Computed values

At the HISS level, Bi substituting for Sn (10-fold site) in Ti7Sn4 (C2/m) (1 in 12) shows a near-Fermi-level density of states (DOS, window half-width ≈ 0.4 eV) of 0.621 states/eV per atom. According to r²SCAN, a neutral Ir antisite on the Sc site (14-fold site) in intermetallic Sc3Ir2Cu (P4/mmm, tetragonal) (24-atom supercell) has a near-Fermi-level density of states (DOS, window half-width ≈ 0.4 eV) of 0.444 states/eV per atom. According to rMS-RPBEl, Ag3AsO4 (P-43n, cubic) (remark: doubtful: the average over energy may be far from the value at the Fermi level itself, and can even change the other way) has a near-Fermi-level density of states (DOS, window half-width ≈ 0.4 eV) of 0.297 states/eV per atom. At the HSE level, the (100) surface of MgZn2S2Te (Imm2) (8.0 Å film) shows an E_vac − E_VBM of 5.8 eV. According to MS-B86bl, a (110)-oriented surface of Rb2AgRhCl6 (rubidium silver rhodium chloride) (Fm-3m, cubic) (14.0 Å thick) has an E_vac − E_VBM of 6.0 eV. According to GGA-PBEsol, Rh4Ag5 (I4/mmm) has a near-Fermi-level density of states (DOS, window half-width ≈ 0.4 eV) of 1.225 states/eV per atom. According to GGA-PBEsol, a neutral Zr interstitial in Na2MnZrSe4 (P2/m) (32-atom cell, from the pure elements) (remark: not the ground state) has a formation energy E_f of -1.0 eV. At the r²SCAN level, intermetallic AgCu4 (P4/mmm, tetragonal) shows a formation enthalpy of 0.1 eV/atom.